An O atom (bonded to 3 In and 1 Ga; 3.49 Å from the defect) at an O vacancy holding one H (charge -1; as H on metal; the missing O was bonded to 1 In, 1 Ga and 1 Zn; nearest metals Zn at 1.6 Å, In at 2.0 Å, Ga at 2.5 Å, Zn at 3.1 Å and Zn at 3.5 Å) in amorphous InGaZnO4 (cooled at 270 K/ps) was studied in r2SCAN (remark: such values missed their lab check; a learned potential made the glass; it may ionize in a larger cell; metals trap two of the electrons, and in HSE06 such forms are almost never as stable as charge +1; includes a lasting rearrangement of the glass), where its quadrupole coupling C_Q of ¹⁷O equals 3.37 MHz and its field-gradient asymmetry η equals 0.44.

An O atom (bonded to 4 In; 3.42 Å from the defect) at an O vacancy (charge 0; the missing O was bonded to 3 In; nearest metals In at 1.5 Å, In at 1.9 Å, In at 2.9 Å, In at 3.5 Å and In at 3.7 Å) in amorphous phase of In-Ga-Zn-O with 4:1:1 cation stoichiometry was studied in r2SCAN (remark: such values missed their lab check; a learned potential made the glass; the structure isn't a minimum in HSE06), where its quadrupole coupling C_Q of ¹⁷O equals -1.98 MHz and its field-gradient asymmetry η equals 0.39.

An O atom (bonded to 3 Ga; 3.68 Å from the defect) at an O vacancy holding one H (charge +1; as H on metal; the missing O was bonded to 2 Ga and 2 Zn; nearest metals Ga at 1.9 Å, Zn at 2.0 Å, Zn at 2.3 Å, Ga at 2.4 Å and Ga at 3.2 Å) in amorphous Ga-Zn oxide (Ga:Zn = 5:1) was studied in r2SCAN (remark: such values missed their lab check; a learned potential made the glass), where its quadrupole coupling C_Q of ¹⁷O equals 5.95 MHz and its field-gradient asymmetry η equals 0.80.

An O atom (bonded to 3 In at 2.03 to 2.09 Å) in amorphous phase of In-Ga-Zn-O with 3:1:2 cation stoichiometry (quenched structure 3, no defects) was studied in r2SCAN (remark: such values missed their lab check; a learned potential made the glass), where its quadrupole coupling C_Q of ¹⁷O equals 4.47 MHz and its field-gradient asymmetry η equals 0.50.

Within r2SCAN with semicore states, an O atom (bonded to 3 Ga at 1.85 to 2.08 Å) in a-Ga2O3 (quenched structure 1, no defects) (remark: such values missed their lab check; a learned potential made the glass) is found to have a quadrupole coupling C_Q of ¹⁷O of 4.36 MHz.

An O atom (bonded to 4 In at 2.08 to 2.41 Å) in a-In2O3 (quenched structure 4, no defects) was studied in r2SCAN with semicore states (remark: such values missed their lab check; a learned potential made the glass), where its quadrupole coupling C_Q of ¹⁷O equals -2.98 MHz.

Within HSE06 on r2SCAN geometries, an O atom (neighbours Zn at 1.91 Å (which has 4 O), Ga at 1.94 Å (4 O), Zn at 1.95 Å (4 O), Zn at 2.00 Å (3 O); 2.83 Å from the defect) at an O vacancy holding one H (charge +1; as H on metal; the missing O was bonded to 4 Zn; nearest metals Zn at 1.8 Å, Zn at 1.9 Å, Zn at 1.9 Å, Zn at 2.7 Å and Ga at 3.8 Å) in amorphous Ga-Zn mixed oxide with a molar Ga-to-Zn ratio of 1:5 (remark: such values missed their lab check; a learned potential made the glass; the sign means little, as η is near 1) is found to have a quadrupole coupling C_Q of ¹⁷O of -2.08 MHz and a field-gradient asymmetry η of 0.98.

An O atom (bonded to 3 In; 3.24 Å from the defect) at an O vacancy (charge +2; the missing O was bonded to 2 In and 1 Ga; nearest metals In at 2.3 Å, Ga at 2.4 Å, In at 2.4 Å, In at 2.7 Å and Ga at 3.5 Å) in amorphous phase of In-Ga-Zn-O with 2:1:1 cation stoichiometry was studied in HSE06 on r2SCAN geometries (remark: such values missed their lab check; a learned potential made the glass; includes a lasting rearrangement of the glass), where its quadrupole coupling C_Q of ¹⁷O equals 3.81 MHz.

Within r2SCAN, an O atom (of a hydroxyl; neighbours Zn at 1.93 Å (which has 4 O), Zn at 2.01 Å (4 O); H at 0.970 Å; 0.97 Å from the defect) at interstitial H (charge +1; as a hydroxyl; nearest metals Zn at 2.5 Å, Zn at 2.7 Å, Zn at 2.8 Å, Ga at 2.8 Å and Ga at 3.1 Å) in amorphous Ga-Zn oxide (Ga:Zn = 1:2) (remark: such values missed their lab check; a learned potential made the glass; includes a lasting rearrangement of the glass; the sign means little, as η is near 1) is found to have a quadrupole coupling C_Q of ¹⁷O of -6.62 MHz and a field-gradient asymmetry η of 1.

Within HSE06 on r2SCAN geometries, an O atom (bonded to 4 Zn; 3.10 Å from the defect) at an O vacancy holding one H (charge +1; as H on metal; the missing O was bonded to 1 In and 3 Zn; nearest metals Zn at 1.9 Å, Zn at 1.9 Å, Zn at 2.5 Å, In at 2.7 Å and In at 3.3 Å) in amorphous In-Zn mixed oxide with a molar In-to-Zn ratio of 1:3 (remark: such values missed their lab check; a learned potential made the glass; the structure isn't a minimum in HSE06) is found to have a quadrupole coupling C_Q of ¹⁷O of 1.45 MHz.

An O atom (bonded to 2 In, 1 Ga and 1 Zn; 2.96 Å from the defect) at an O vacancy holding one H (charge -1; as H on metal; the missing O was bonded to 2 In and 1 Zn; nearest metals Ga at 1.1 Å, Zn at 1.8 Å, Zn at 2.0 Å, In at 3.3 Å and Zn at 3.4 Å) in amorphous phase of In-Ga-Zn-O with 3:1:1 cation stoichiometry was studied in r2SCAN (remark: such values missed their lab check; a learned potential made the glass; it may ionize in a larger cell; metals trap two of the electrons, and in HSE06 such forms are almost never as stable as charge +1), where its quadrupole coupling C_Q of ¹⁷O equals -3.07 MHz and its field-gradient asymmetry η equals 0.50.

An O atom (bonded to 1 Ga and 3 Zn; 2.84 Å from the defect) at an O vacancy (charge 0; the missing O was bonded to 1 In and 3 Zn; nearest metals Zn at 1.5 Å, Zn at 1.7 Å, Zn at 1.8 Å, In at 2.3 Å and Zn at 3.3 Å) in amorphous phase of In-Ga-Zn-O with 1:1:4 cation stoichiometry was studied in r2SCAN (remark: such values missed their lab check; a learned potential made the glass), where its quadrupole coupling C_Q of ¹⁷O equals -2.80 MHz and its field-gradient asymmetry η equals 0.88.

Within HSE06 on r2SCAN geometries, an O atom (bonded to 1 In and 2 Zn; 3.02 Å from the defect) at interstitial H (charge -1; as H on metal; nearest metals Zn at 1.7 Å, In at 2.0 Å, Zn at 3.0 Å, In at 3.0 Å and Zn at 3.5 Å) in amorphous phase of In-Ga-Zn-O with 2:1:3 cation stoichiometry (remark: such values missed their lab check; a learned potential made the glass; usually not the lowest form at this charge) is found to have a quadrupole coupling C_Q of ¹⁷O of 3.70 MHz.

An O atom (bonded to 3 In and 1 Ga; 3.29 Å from the defect) at interstitial H (charge +1; as a hydroxyl; nearest metals In at 2.5 Å, In at 2.7 Å, In at 2.7 Å, In at 2.9 Å and Ga at 2.9 Å) in amorphous phase of In-Ga-Zn-O with 3:2:1 cation stoichiometry was studied in HSE06 on r2SCAN geometries (remark: such values missed their lab check; a learned potential made the glass), where its quadrupole coupling C_Q of ¹⁷O equals -3.43 MHz.

An O atom (bonded to 3 Ga; 3.41 Å from the defect) at interstitial H (charge -1; as a hydroxyl; nearest metals Ga at 2.4 Å, Ga at 2.4 Å, Ga at 2.5 Å, In at 2.7 Å and In at 2.9 Å) in amorphous phase of In-Ga-Zn-O with 1:4:1 cation stoichiometry was studied in HSE06 on r2SCAN geometries (remark: such values missed their lab check; a learned potential made the glass; metals trap two of the electrons, and in HSE06 such forms are almost never as stable as charge +1; includes a lasting rearrangement of the glass), where its quadrupole coupling C_Q of ¹⁷O equals 4.58 MHz.

Within LAK on r2SCAN geometries, an O atom (bonded to 1 In, 1 Ga and 2 Zn at 1.94 to 2.30 Å) in amorphous phase of In-Ga-Zn-O with 1:3:2 cation stoichiometry (quenched structure 5, no defects) (remark: such values missed their lab check; a learned potential made the glass; the sign means little, as η is near 1) is found to have a quadrupole coupling C_Q of ¹⁷O of 1.97 MHz.